First-principles data

At the scalar-relativistic r2SCAN level, the Mn–Ru pair (neutral atoms, isolated) (lowest-energy electronic solution found) shows a HOMO eigenvalue at an interatomic distance of 0.25 Å of -2.80 eV, a HOMO eigenvalue at an interatomic distance of 0.3 Å of -4.25 eV, a HOMO eigenvalue at an interatomic distance of 0.35 Å of -3.89 eV, a HOMO eigenvalue at an interatomic distance of 0.4 Å of -3.55 eV, a HOMO eigenvalue at an interatomic distance of 0.45 Å of -3.65 eV and a HOMO eigenvalue at an interatomic distance of 0.5 Å of -3.66 eV.
According to transition-state theory on rev-vdW-DF2//r2SCAN+rVV10, the reaction O-H* + HfCp2Me2 → O-Hf(C5H5)2Me* + CH4 (HfCp2Me2 = bis(cyclopentadienyl)dimethylhafnium) at a full inhibitor layer of (dimethylamino)trimethylsilane (bound by SiMe3(NMe2) + H* → SiC3H9* + C2H7N; 2.5 per nm²), less one molecule per cell, on amorphous HfO2 with 6.7 OH/nm² (in-plane cell area 1.19 nm², pressure of the gas 10 Pa) (remark: not checked against measurements; one patch of a glass that a learned potential made; with estimated vibrations) has a lg(r_net / s⁻¹) per site, competing pathways excluded, T = 150 °C of -6.2, a lg(r_net / s⁻¹) per site, competing pathways excluded, T = 250 °C of -5.5 and a lg(r_net / s⁻¹) per site, competing pathways excluded, T = 350 °C of -5.0.
At the rev-vdW-DF2 level, Al(CH3)Cl* → AlCl* + CH3* on Ni(111) shows a transition-state Al–C bond length for the bond being broken of 2.38 Å, a ν‡ (magnitude of the imaginary frequency, fixed slab) of 76 cm-1, a net charge on the adsorbate at the saddle point (Bader partitioning) of 0.81 e and a zero-point energy correction to the forward activation energy of -0.02 eV.
At the rev-vdW-DF2 level, Ir(C5H7O2)3 adsorbed on Si-modified Ir(111) (7.4 Si adatoms per nm²) (1.61 nm² cell, acac: acetylacetonate) (remark: this method missed its lab check on clean surfaces) shows a ΔE_ads (negative for stable adsorption) of -2.14 eV and an E_ads − E_ads(clean surface), positive if weaker of 0.09 eV.
According to HSE06 on r2SCAN geometries, an ordered alloy with cadmium at a site fraction x = 1/8 on the gallium sublattice of As1 Ga1 (F-43m) (charge-neutral Ga7CdAs8 cell with F-43m symmetry, under [111] uniaxial tensile stress, remaining stresses zero) (remark: not checked against measurements; a rough estimate, from a coarse k-mesh; earlier instabilities weren't tested) has a tensile σ_ideal (estimated at r2SCAN ε_peak) of 11.6 GPa.
According to rev-vdW-DF2, an ordered monolayer of the thiol C11H24S (R-SH → RS* + ½ H2, R = undecyl) on uncoated TiN(100) substrate (remark: this kind of calculation missed its lab check) has a molecular areal density of lowest energy per molecule (candidates 3.2, 3.74 and 4.48) of 4.48 molecules/nm².
According to a collision-limit estimate on ωB97M-V//PBE0-D3(BJ), the gas-phase reaction Cu(nacnac)(PH3) → Cu(nacnac) + PH3 (nacnac: N,N'-dimethyl-2,4-pentanediiminato) (remark: not checked against measurements) has a log10 of the upper-bound first-order rate constant (s⁻¹) in the high-pressure limit at 200 °C of 5.6, a log10 of the upper-bound first-order rate constant (s⁻¹) in the high-pressure limit at 300 °C of 7.6 and a log10 of the upper-bound first-order rate constant (s⁻¹) in the high-pressure limit at 400 °C of 8.9.
According to ωB97M-V/SMD//B3LYP-D4 with 12 explicit outer waters, the aqueous-phase conversion of [TeO(HO2)2(OH)3]⁻ to [TeO(HO2)3(OH)2]⁻ by H2O2 with release of H2O (ligand, in any protonation state: peroxide) (remark: not checked against measurements, and ωB97M-V/SMD's mean absolute error on binding constants is 1.8 log units) has a log K at 25 °C of -4.6 and a ΔG° of reaction at 25 °C of 26.4 kJ/mol.
At the r2SCAN + Boltzmann transport with a constant mean free path level, tetragonal Cu4 Se3 Tl1 (P4/mmm) (r²SCAN geometry) (remark: this method missed its lab check; the mean Hall coefficient's sign depends on the scattering that is assumed; so anisotropic that a polycrystal's value can lie far from the mean) shows an ordinary low-field Hall coefficient RH for B ∥ a at 295 K (negative for electrons) of 3.32 ×10⁻¹⁰ m³/C, an ordinary Hall coefficient R0 in the low-field limit (T = 295 K, H ∥ c, negative for electrons) of 8.38 ×10⁻¹⁰ m³/C and a low-field ordinary Hall constant at 295 K, averaged over field directions (positive if hole-like) of 5.01 ×10⁻¹⁰ m³/C.
According to DFT (r2SCAN), a Zn atom (bonded to 4 O and 1 H; to 4 O without the defect; 2.01 Å from the defect) at interstitial H (charge -1; as H on metal; nearest metals Zn at 1.7 Å, Zn at 2.0 Å, Zn at 2.2 Å, Zn at 3.0 Å and Ga at 3.2 Å) in amorphous Ga-Zn oxide (Ga:Zn = 1:5) (remark: such values missed their lab check; a learned potential made the glass; usually not the lowest form at this charge) has a QCC C_Q for Zn-67 of -25.4 MHz and a quadrupolar asymmetry of 0.75.
According to r2SCAN ΔSCF on r2SCAN+rVV10 geometries, a surface Ni atom (bonded to 4 Si, and to Cl of the adsorbate; 0.2 Å above the adsorbate-free surface's top heavy atom) beside intact adsorbed SiMe3Cl on bare NiSi(010), in the setting Pnma, whose b is the shortest axis (coverage 0.89 per nm²) (remark: its lab check passed, but had no case like this; the thin slab distorts; the surface is metastable, as it has a lower form; at best metastable, as a reacted form is lower) has a Ni 2p3/2 chemical shift referenced to the substrate's own Ni 2p3/2 line of -0.89 eV, an initial-state part of BE(Ni 2p3/2) − BE(substrate Ni 2p3/2) of -0.89 eV and a final-state (screening) contribution to the Ni 2p3/2 binding energy shift from the substrate line of 0.00 eV.
According to transition-state theory on HSE06-D3(BJ)//r2SCAN+rVV10, the reaction O-H* + GaCl3 → O-GaCl2* + HCl on amorphous Al2O3 with 7.2 OH/nm² (in-plane cell area 1.11 nm², pressure of the gas 10 Pa) (remark: r2SCAN+rVV10 missed its lab check on sticking probabilities; includes a surface proton's move; one patch of a glass that a learned potential made; other bonds change too; the saddle covers only part of the step; the slab has a lower form; with estimated vibrations) has a lg(r_net / s⁻¹) per site, competing pathways excluded, T = 150 °C of -4.1, a lg(r_net / s⁻¹) per site, competing pathways excluded, T = 250 °C of -1.1, a lg(r_net / s⁻¹) per site, competing pathways excluded, T = 350 °C of 1.0 and a lg(r_net / s⁻¹) per site, competing pathways excluded, T = 450 °C of 2.5.
At the HSE06 ΔSCF on r2SCAN+rVV10 geometries level, an In atom (in C2H6In; bonded to 2 C, and to 2 O of the surface) of reacted InMe3 (split into C2H6In (on O) and CH3 (on Zn)) on hydroxylated wurtzite ZnO(0001), with 5.6 bridging OH per nm² (coverage 0.92 per nm²) (remark: its lab check passed, but had no case like this; the slab has an unscreened polarization field; the slab's own field lowers the top's lines by roughly 0.2 eV against the substrate's; its calibration, in a metal, may not carry over; other products may be lower) shows a binding energy Eb of the indium 3d5/2 level with respect to the vacuum level of the surface without adsorbates (calibrated to one measured line) of 447.46 eV.
According to ωB97M-V/SMD//B3LYP-D4, the cleavage of the Si–Si bond in the Si cluster model Si(SiH3)2(OH)-SiH3 by HF in water (4 additional explicit water molecules, 1 M etchant, associative mechanism) (remark: this method missed its lab check) has an electronic energy change from the isolated reactants to the product complex of -133.4 kJ/mol.
According to r2SCAN-D4//ωB97X-D3(BJ), the gas-phase dissociative ionization e⁻ + Pt(CO)3(NH3) → Pt(CO)2(NH3) + CO⁺ + 2 e⁻ (remark: not checked against measurements) has a thermochemical threshold at 0 K of 14.78 eV.
According to RPBE//rev-vdW-DF2, SiBrCl2 adsorbed on Mo/Si-terminated tetragonal MoSi2(110) (remark: the same calculation in rev-vdW-DF2 missed its lab check) has a formation energy with HCl(g), SiH4(g), HBr(g) and H2(g) as reference species of -2.78 eV.
At the ωB97M-V//ωB97X-D3(BJ) level, dissociative electron attachment to gas-phase PbOF2 yielding PbF2⁻ + O (remark: not checked against measurements) shows a thermochemical threshold at 0 K of -0.83 eV.
At the LDA on r2SCAN+rVV10 geometries level, a shorted capacitor of polar (Pca21) Hf0.5Zr0.5O2 (001) between W(110) electrodes (8 cation planes thick, ordered alloy, bcc W strained to fit the film, abrupt single-domain model, polarization counted from cubic fluorite, with 1/2 O added for each outermost cation at its top interface, polarized toward the top interface) (remark: not checked against measurements; includes any change in the interface's reconstruction) shows an oxidation energy of the stoichiometric interface (relative to O2 at 0 K, uncorrected) of -4.50 eV per O added.
According to r2SCAN+rVV10, the reaction HfCl4 → HfCl3* + Cl* (dissociative adsorption) on Rh(111) surface, no adsorbates or surface termination groups (A = 0.99 nm² per surface cell) (remark: not checked against measurements; r2SCAN+rVV10's magnetism here may be an artefact) has an adsorption energy prior to reaction, negative for binding of -2.68 eV, a ΔE_rxn from the separated reactants to the product of -2.52 eV and an E(product, best site found) − E(separated reactants) of -2.62 eV.
According to r2SCAN+rVV10, a onefold-coordinated O atom bonded to a single Al near the interface of amorphous Al2O3 on monolayer MoS2 (0.3 Å into the a-Al2O3 from interface 2) (remark: one site in one model; a nearby site is lower; a lower state of another sort isn't counted; includes a wider rearrangement of the stack; the carrier is trapped on other atoms nearby; not converged with the cell's size; the same calculation in HSE06 missed its lab check) has an effective correlation energy U (negative for negative-U behavior), charge state 0 of -0.42 eV.
According to r2SCAN+rVV10, the reaction O-H* + Ru(EtCp)2 → O-Ru(EtCp)* + EtCpH (Ru(EtCp)2 = bis(ethylcyclopentadienyl)ruthenium) at a full inhibitor layer of butyltrihydroxysilane (bound by Si(nBu)(OH)3 → SiC4H11O3* + H*; 2.8 per nm²) on SiOCH model surface of methylated a-SiO2 (2.8 Si-CH3/nm², 1.4 OH/nm²) (A = 1.45 nm² per cell) (remark: one patch of a glass that a learned potential made; the slab may have a lower form) has a Bader net atomic charge of the reacting O at the saddle point of -1.45 e, a Bader net atomic charge of the reacting H at the saddle point of 0.46 e, a Bader net atomic charge of the reacting Ru at the saddle point of 0.83 e and a Bader net atomic charge of the reacting C at the saddle point of -0.23 e.
At the ωB97M-V//ωB97X-D3(BJ) level, the gas-phase dissociation SiClBr2⁺ → SiClBr + Br⁺ (remark: not checked against measurements) shows a dissociation energy (T = 0 K) of 6.07 eV.
According to HSE06 on r2SCAN geometries, a Zn atom (with a share of the trapped electrons; neighbours O at 1.90 and 2.08 Å; nearest metal Zn at 2.73 Å; 2.59 Å from the defect) at an O vacancy holding one H (charge -1; as H on metal; the missing O was bonded to 4 Zn; nearest metals Zn at 1.8 Å, Zn at 1.9 Å, Zn at 2.4 Å, Zn at 2.6 Å and Zn at 3.2 Å) in a-In-Zn-O (cation ratio In:Zn = 1:5) (remark: such values missed their lab check; a learned potential made the glass; it may ionize in a larger cell; metals trap two of the electrons, and in HSE06 such forms are almost never as stable as charge +1; the sign means little, as η is near 1) has a QCC C_Q for Zn-67 of 37.4 MHz and a quadrupolar asymmetry of 0.91.
At the ωB97X-D3(BJ) level, gaseous Ag(MeCp) (name: (methylcyclopentadienyl)silver) shows a shortest center-to-ligand Ag-C distance of 2.166 Å and a longest Ag–C distance from the central atom to a ligand of 3.342 Å.
At the transition-state theory on PBEsol with r2SCAN+rVV10's prefactor level, Ir_1 on W(100) (remark: the same calculation in r2SCAN+rVV10 missed its lab check on barriers) shows a hopping rate per path in the easiest direction at 25 °C of 1.1e-14 s⁻¹, a hopping rate per path in the easiest direction at 100 °C of 2.1e-09 s⁻¹, a hopping rate per path in the easiest direction at 250 °C of 0.0022 s⁻¹ and a hopping rate per path in the easiest direction at 400 °C of 4.6 s⁻¹.
At the rev-vdW-DF2 level, Al(C2H5)2F* → Al(C2H5)2* + F* on the Al-terminated Al3Ti(110) surface shows a transition-state Al–F bond length for the bond being broken of 3.31 Å, a ν‡ (magnitude of the imaginary frequency, fixed slab) of 108 cm-1, a net charge on the adsorbate at the saddle point (Bader partitioning) of -0.95 e and a zero-point energy correction to the forward activation energy of -0.02 eV.
According to hybrid DFT (HSE06), the Ca_{W} defect in 2H-WS2 has a (0/1-) level relative to the valence band maximum of 0.17 eV, a (0/1-) level's depth below the conduction band minimum of 1.42 eV, a (1-/2-) level relative to the valence band maximum of 0.83 eV and a (1-/2-) level's depth below the conduction band minimum of 0.76 eV.
According to DFT (PBEsol), the Fe_{i} defect in cubic diamond (C) (charge state +1, 1 unpaired electron) (remark: from a small supercell, whose images affect the defect strongly) has a distance from Fe to each of its 9th through 10th closest C neighbors of 2.01 Å and a Fe–C stretching force constant for the 9th to 10th nearest C atoms of 8.9 eV/Å².
According to r2SCAN-D4//ωB97X-D3(BJ), the gas-phase dissociative ionization e⁻ + CHF=CF → CHF + CF⁺ + 2 e⁻ (parent molecule: 1,2-difluorovinyl radical) (remark: not checked against measurements) has a thermochemical threshold at 0 K of 14.22 eV.
At the DD-r2SCAN level, the N_{Ge} defect in α-Ge (μ_tot(q = 0) = 1 μB, μ_tot(q = -1) = 0 μB, q = 0 in a metastable atomic configuration) shows a generalized coordinate change ΔQ, charge states 0/-1 of 3.47 amu^½ Å and a maximum displacement of any atom between the q = 0 and q = -1 geometries of 0.42 Å.
At the ωB97M-V//ωB97X-D3(BJ) level, the gas-phase reaction e + TiOBr → TiBr + O⁺ + 2e (remark: not checked against measurements) shows a thermochemical threshold at 0 K of 20.70 eV.
According to r2SCAN+rVV10, the etch step *RuCl + *Cl → RuCl2(g) (the Ru is an adatom, and takes Cl from the terrace) on Ru(0001) with 4.0 Cl per nm² on its terrace (1.01 nm² cell) has a r(Ru-Cl) at the TS, bond formed of 2.41 Å, a Ru-Cl distance at the transition state, a bond that the reaction breaks, shorter of two of 3.07 Å, a Ru-Cl distance at the transition state, a bond that the reaction breaks, longer of two of 3.13 Å and a lower bound on the imaginary frequency of the transition state of 53 cm-1.